Computed values

[r²SCAN+rVV10] K2CuP (Cmcm): elastic constant (C44) = 28.6 GPa, elastic constant (C55) = 9.2 GPa, elastic constant (C66) = 5.2 GPa